Calculated properties

According to HSE06 on r2SCAN geometries, an O atom (bonded to 1 In and 2 Ga; 2.75 Å from the defect) at interstitial H (charge -1; as a hydroxyl; nearest metals Ga at 2.3 Å, Zn at 2.4 Å, Zn at 2.5 Å, Zn at 2.6 Å and In at 2.6 Å) in amorphous InGaZnO₄ generated with a cooling rate of 3 K/ps (remark: such values missed their lab check; a learned potential made the glass; it may ionize in a larger cell; metals trap two of the electrons, and in HSE06 such forms are almost never as stable as charge +1) has a ¹⁷O QCC (C_Q) of 5.42 MHz. According to r²SCAN, an O atom (bonded to 4 Zn; 3.18 Å from the defect) at an O vacancy holding one H (charge -1; as H on metal; the missing O was bonded to 2 In and 1 Ga; nearest metals In at 1.9 Å, Ga at 1.9 Å, In at 2.4 Å, Zn at 2.6 Å and Zn at 3.3 Å) in amorphous In-Ga-Zn oxide (In:Ga:Zn = 2:1:3) (remark: such values missed their lab check; a learned potential made the glass; it may ionize in a larger cell; metals trap two of the electrons, and in HSE06 such forms are almost never as stable as charge +1) has a ¹⁷O QCC (C_Q) of -2.91 MHz and a η_Q of 0.76. According to LAK on r2SCAN geometries, an O atom (of a hydroxyl; neighbours In at 2.13 Å (which has 5 O), Zn at 2.25 Å (4 O), In at 2.28 Å (6 O); H at 1.018 Å; 1.02 Å from the defect) at interstitial H (charge +1; as a hydroxyl; nearest metals In at 2.5 Å, In at 2.6 Å, Zn at 2.7 Å, In at 2.8 Å and Zn at 2.9 Å) in indium zinc oxide (amorphous, 2 In per 1 Zn) (remark: such values missed their lab check; a learned potential made the glass; the sign means little, as η is near 1) has a ¹⁷O QCC (C_Q) of 3.36 MHz and a η_Q of 0.99. At the r²SCAN level, an O atom (bonded to 1 Ga and 2 Zn; to 1 Ga and 3 Zn without the defect; 3.34 Å from the defect) at an O vacancy (charge +2; the missing O was bonded to 1 In, 2 Ga and 1 Zn; nearest metals Ga at 2.1 Å, Ga at 2.3 Å, In at 2.7 Å, Ga at 3.0 Å and Zn at 3.0 Å) in amorphous multicomponent oxide with In, Ga and Zn cations in a mole ratio of 2:1:1 (remark: such values missed their lab check; a learned potential made the glass; includes a lasting rearrangement of the glass) shows a ¹⁷O QCC (C_Q) of 5.49 MHz and a η_Q of 0.44. According to HSE06 on r2SCAN geometries, an O atom (bonded to 1 In and 3 Zn; 2.95 Å from the defect) at an O vacancy (charge +2; the missing O was bonded to 1 In and 3 Zn; nearest metals Zn at 1.8 Å, In at 2.5 Å, Zn at 2.5 Å, Zn at 2.6 Å and In at 3.3 Å) in indium zinc oxide (amorphous, 1 In per 2 Zn) (remark: such values missed their lab check; a learned potential made the glass; includes a lasting rearrangement of the glass; the sign means little, as η is near 1) has a ¹⁷O QCC (C_Q) of -2.09 MHz. According to HSE06 on r2SCAN geometries, an O atom (bonded to 4 Zn at 1.93 to 2.06 Å) in amorphous multicomponent oxide with In, Ga and Zn cations in a mole ratio of 1:3:6 (defect-free, melt-quenched sample 8) (remark: such values missed their lab check; a learned potential made the glass) has a ¹⁷O QCC (C_Q) of 1.97 MHz. At the HSE06 on r2SCAN geometries level, an O atom (bonded to 2 In and 1 Ga; 3.63 Å from the defect) at an O vacancy (charge 0; the missing O was bonded to 1 In and 2 Ga; nearest metals Ga at 1.3 Å, Ga at 1.4 Å, In at 2.6 Å, Ga at 3.3 Å and In at 3.7 Å) in indium gallium oxide (amorphous, 1 In per 5 Ga) (remark: such values missed their lab check; a learned potential made the glass) shows a ¹⁷O QCC (C_Q) of 5.74 MHz. According to LAK on r2SCAN geometries, an O atom (of a hydroxyl; neighbours Ga at 1.86 Å (which has 4 O), Zn at 2.05 Å (4 O); H at 0.983 Å; 0.98 Å from the defect) at interstitial H (charge -1; as a hydroxyl; nearest metals Ga at 2.4 Å, Zn at 2.4 Å, Zn at 2.8 Å, Zn at 3.0 Å and Zn at 3.1 Å) in gallium zinc oxide (amorphous, 1 Ga per 5 Zn) (remark: such values missed their lab check; a learned potential made the glass; metals trap two of the electrons, and in HSE06 such forms are almost never as stable as charge +1; includes a lasting rearrangement of the glass) has a ¹⁷O QCC (C_Q) of -5.98 MHz and a η_Q of 0.44. At the HSE06 on r2SCAN geometries level, an O atom (bonded to 2 In and 1 Ga; 3.02 Å from the defect) at an O vacancy (charge +2; the missing O was bonded to 3 In; nearest metals In at 2.3 Å, In at 2.6 Å, Ga at 2.9 Å, In at 3.3 Å and Ga at 3.4 Å) in amorphous In-Ga oxide (In:Ga = 2:1) (remark: such values missed their lab check; a learned potential made the glass) shows a ¹⁷O QCC (C_Q) of 4.62 MHz. At the r²SCAN level, an O atom (bonded to 2 In and 1 Zn at 2.07 to 2.15 Å) in amorphous In-Ga-Zn oxide (In:Ga:Zn = 5:1:3) (defect-free, quenched sample 5) (remark: such values missed their lab check; a learned potential made the glass) shows a ¹⁷O QCC (C_Q) of 3.39 MHz and a η_Q of 0.58. According to LAK on r2SCAN geometries, an O atom (bonded to 4 In; 3.82 Å from the defect) at interstitial H (charge +1; as a hydroxyl; nearest metals In at 2.4 Å, In at 2.6 Å, In at 2.7 Å, In at 2.9 Å and In at 3.0 Å) in amorphous-phase In₂O₃ (remark: such values missed their lab check; a learned potential made the glass) has a ¹⁷O QCC (C_Q) of 1.58 MHz. According to HSE06 on r2SCAN geometries, an O atom (bonded to 2 In and 1 Zn at 1.96 to 2.12 Å) in indium zinc oxide (amorphous, 5 In per 1 Zn) (defect-free, melt-quenched sample 7) (remark: such values missed their lab check; a learned potential made the glass) has a ¹⁷O QCC (C_Q) of 2.92 MHz. According to LAK on r2SCAN geometries, an O atom (bonded to 1 In and 2 Ga; 3.84 Å from the defect) at an O vacancy holding one H (charge +1; as H on metal; the missing O was bonded to 2 Ga; nearest metals Ga at 1.8 Å, Ga at 2.0 Å, Ga at 2.7 Å, In at 3.3 Å and In at 3.6 Å) in indium gallium oxide (amorphous, 1 In per 2 Ga) (remark: such values missed their lab check; a learned potential made the glass) has a ¹⁷O QCC (C_Q) of 4.86 MHz. At the HSE06 on r2SCAN geometries level, an O atom (bonded to 3 In and 1 Zn; 3.27 Å from the defect) at interstitial H (charge +1; as a hydroxyl; nearest metals Zn at 2.5 Å, In at 2.8 Å, In at 2.9 Å, In at 2.9 Å and In at 3.0 Å) in amorphous multicomponent oxide with In, Ga and Zn cations in a mole ratio of 10:1:1 (remark: such values missed their lab check; a learned potential made the glass) shows a ¹⁷O QCC (C_Q) of 1.90 MHz. According to HSE06 on r2SCAN geometries, an O atom (bonded to 3 Ga; 3.24 Å from the defect) at an O vacancy (charge +2; the missing O was bonded to 3 Ga; nearest metals Ga at 2.4 Å, Ga at 2.7 Å, Ga at 2.8 Å, Ga at 3.0 Å and Ga at 3.0 Å) in amorphous-phase Ga₂O₃ (remark: such values missed their lab check; a learned potential made the glass) has a ¹⁷O QCC (C_Q) of 6.86 MHz. At the r²SCAN level, an O atom (bonded to 1 Ga and 3 Zn at 1.94 to 2.05 Å) in gallium zinc oxide (amorphous, 1 Ga per 1 Zn) (defect-free, melt-quenched sample 6) (remark: such values missed their lab check; a learned potential made the glass) shows a ¹⁷O QCC (C_Q) of 1.56 MHz and a η_Q of 0.64. According to r²SCAN, an O atom (bonded to 4 In; 3.53 Å from the defect) at interstitial H (charge -1; as a hydroxyl; nearest metals In at 2.6 Å, In at 2.6 Å, In at 3.0 Å, In at 3.0 Å and Ga at 3.2 Å) in amorphous In-Ga oxide (In:Ga = 3:1) (remark: such values missed their lab check; a learned potential made the glass; it may ionize in a larger cell; metals trap two of the electrons, and in HSE06 such forms are almost never as stable as charge +1; includes a lasting rearrangement of the glass) has a ¹⁷O QCC (C_Q) of 3.55 MHz and a η_Q of 0.75. According to r²SCAN, an O atom (bonded to 2 In and 2 Zn; 3.85 Å from the defect) at interstitial H (charge +1; as a hydroxyl; nearest metals Zn at 2.2 Å, Zn at 2.5 Å, In at 2.7 Å, In at 2.8 Å and Zn at 2.8 Å) in amorphous In-Zn oxide (In:Zn = 1:3) (remark: such values missed their lab check; a learned potential made the glass) has a ¹⁷O QCC (C_Q) of -2.11 MHz and a η_Q of 0.82. At the LAK on r2SCAN geometries level, an O atom (bonded to 2 Ga and 1 Zn; 2.85 Å from the defect) (the higher in coupling of 2 such) at interstitial H (charge -1; as a hydroxyl; nearest metals Zn at 2.5 Å, Ga at 2.5 Å, Zn at 2.6 Å, Ga at 2.7 Å and Zn at 2.8 Å) in amorphous In-Ga-Zn oxide (In:Ga:Zn = 1:1:2) (remark: such values missed their lab check; a learned potential made the glass; metals trap two of the electrons, and in HSE06 such forms are almost never as stable as charge +1; includes a lasting rearrangement of the glass) shows a ¹⁷O QCC (C_Q) of 5.63 MHz. At the HSE06 on r2SCAN geometries level, an O atom (bonded to 2 In and 2 Zn; 3.33 Å from the defect) (the higher in coupling of 2 such) at an O vacancy (charge +2; the missing O was bonded to 2 In and 2 Zn; nearest metals In at 2.2 Å, Zn at 2.5 Å, Zn at 2.5 Å, Zn at 2.9 Å and Zn at 3.2 Å) in amorphous multicomponent oxide with In, Ga and Zn cations in a mole ratio of 5:1:6 (remark: such values missed their lab check; a learned potential made the glass; includes a lasting rearrangement of the glass) shows a ¹⁷O QCC (C_Q) of 3.83 MHz. At the HSE06 on r2SCAN geometries level, an O atom (bonded to 3 Ga; 2.83 Å from the defect) at an O vacancy holding one H (charge +1; as H on metal; the missing O was bonded to 1 In, 2 Ga and 1 Zn; nearest metals Ga at 1.8 Å, Zn at 2.1 Å, Ga at 2.3 Å, In at 2.4 Å and Ga at 3.5 Å) in amorphous multicomponent oxide with In, Ga and Zn cations in a mole ratio of 1:4:1 (remark: such values missed their lab check; a learned potential made the glass) shows a ¹⁷O QCC (C_Q) of 5.12 MHz. At the r²SCAN level, an O atom (bonded to 3 In and 1 Ga; 3.93 Å from the defect) at an O vacancy with one H 4.0 Å away (charge -1; as H on metal; the missing O was bonded to 2 In and 2 Zn; the metals nearest to the vacant site are Ga at 1.6 Å, In at 1.6 Å, Zn at 2.1 Å, Ga at 3.2 Å and Zn at 3.4 Å) in amorphous multicomponent oxide with In, Ga and Zn cations in a mole ratio of 3:1:1 (remark: such values missed their lab check; a learned potential made the glass; it may ionize in a larger cell; metals trap two of the electrons, and in HSE06 such forms are almost never as stable as charge +1) shows a ¹⁷O QCC (C_Q) of 1.63 MHz and a η_Q of 0.28. At the r²SCAN level, an O atom (neighbours In at 2.06 Å (which has 5 O), In at 2.07 Å (5 O), In at 2.08 Å (6 O); 2.41 Å from the defect) at an O vacancy (charge +2; the missing O was bonded to 4 In; nearest metals In at 2.4 Å, In at 2.4 Å, In at 2.6 Å, In at 2.7 Å and Ga at 3.3 Å) in amorphous multicomponent oxide with In, Ga and Zn cations in a mole ratio of 3:2:1 (remark: such values missed their lab check; a learned potential made the glass; includes a lasting rearrangement of the glass) shows a ¹⁷O QCC (C_Q) of 4.28 MHz and a η_Q of 0.48. According to r²SCAN, an O atom (bonded to 4 In; 3.83 Å from the defect) at interstitial H (charge +1; as a hydroxyl; nearest metals Zn at 2.5 Å, Zn at 2.5 Å, In at 2.7 Å, In at 3.0 Å and In at 3.0 Å) in indium zinc oxide (amorphous, 1 In per 1 Zn) (remark: such values missed their lab check; a learned potential made the glass) has a ¹⁷O QCC (C_Q) of 2.47 MHz and a η_Q of 0.61. According to r²SCAN, an O atom (bonded to 1 In and 2 Ga; 3.06 Å from the defect) at interstitial H (charge -1; as a hydroxyl; nearest metals In at 2.6 Å, In at 2.6 Å, Ga at 2.7 Å, Ga at 2.8 Å and Ga at 3.0 Å) in amorphous In-Ga-Zn oxide (In:Ga:Zn = 1:2:1) (remark: such values missed their lab check; a learned potential made the glass; metals trap two of the electrons, and in HSE06 such forms are almost never as stable as charge +1; includes a lasting rearrangement of the glass) has a ¹⁷O QCC (C_Q) of 4.09 MHz and a η_Q of 0.58. According to HSE06 on r2SCAN geometries, an O atom (bonded to 1 In, 1 Ga and 2 Zn at 1.89 to 2.38 Å) in amorphous multicomponent oxide with In, Ga and Zn cations in a mole ratio of 2:3:1 (defect-free, melt-quenched sample 5) (remark: such values missed their lab check; a learned potential made the glass) has a ¹⁷O QCC (C_Q) of 2.65 MHz. According to HSE06 on r2SCAN geometries, an O atom (bonded to 2 Ga and 1 Zn; 2.76 Å from the defect) at interstitial H (charge +1; as a hydroxyl; nearest metals Ga at 2.3 Å, Ga at 2.5 Å, Ga at 2.5 Å, Ga at 2.7 Å and Zn at 2.8 Å) in gallium zinc oxide (amorphous, 2 Ga per 1 Zn) (remark: such values missed their lab check; a learned potential made the glass; includes a lasting rearrangement of the glass) has a ¹⁷O QCC (C_Q) of 5.36 MHz. According to r²SCAN, an O atom (bonded to 1 In and 2 Ga; 3.29 Å from the defect) at an O vacancy (charge 0; the missing O was bonded to 1 In and 2 Ga; nearest metals In at 1.5 Å, Ga at 1.8 Å, Ga at 2.5 Å, Ga at 3.0 Å and Ga at 3.6 Å) in indium gallium oxide (amorphous, 1 In per 1 Ga) (remark: such values missed their lab check; a learned potential made the glass) has a ¹⁷O QCC (C_Q) of 6.11 MHz and a η_Q of 0.14. According to HSE06 on r2SCAN geometries, an O atom (bonded to 2 In and 1 Ga at 1.79 to 2.20 Å) in amorphous multicomponent oxide with In, Ga and Zn cations in a mole ratio of 4:1:1 (defect-free, melt-quenched sample 7) (remark: such values missed their lab check; a learned potential made the glass) has a ¹⁷O QCC (C_Q) of 3.91 MHz. At the HSE06 on r2SCAN geometries level, an O atom (bonded to 3 Ga; 2.40 Å from the defect) at an O vacancy (charge +2; the missing O was bonded to 3 Ga; nearest metals Ga at 1.9 Å, Ga at 2.6 Å, Ga at 2.8 Å, Ga at 3.0 Å and Ga at 3.0 Å) in gallium zinc oxide (amorphous, 5 Ga per 1 Zn) (remark: such values missed their lab check; a learned potential made the glass; includes a lasting rearrangement of the glass) shows a ¹⁷O QCC (C_Q) of 3.93 MHz. At the LAK on r2SCAN geometries level, an O atom (bonded to 3 Zn; 3.07 Å from the defect) at an O vacancy (charge 0; the missing O was bonded to 1 Ga and 3 Zn; nearest metals Zn at 1.7 Å, Zn at 1.8 Å, Zn at 1.9 Å, Ga at 3.0 Å and Zn at 3.2 Å) in gallium zinc oxide (amorphous, 1 Ga per 2 Zn) (remark: such values missed their lab check; a learned potential made the glass; includes a lasting rearrangement of the glass) shows a ¹⁷O QCC (C_Q) of 4.16 MHz. At the r²SCAN level, an O atom (bonded to 1 Ga and 2 Zn; 2.90 Å from the defect) at an O vacancy with one H 3.6 Å away (charge -1; as H on metal; the missing O was bonded to 2 In and 2 Zn; the metals nearest to the vacant site are In at 1.8 Å, In at 2.1 Å, Zn at 2.3 Å, Zn at 2.4 Å and In at 3.5 Å) in amorphous multicomponent oxide with In, Ga and Zn cations in a mole ratio of 1:1:4 (remark: such values missed their lab check; a learned potential made the glass; it may ionize in a larger cell; metals trap two of the electrons, and in HSE06 such forms are almost never as stable as charge +1) shows a ¹⁷O QCC (C_Q) of 4.80 MHz and a η_Q of 0.47.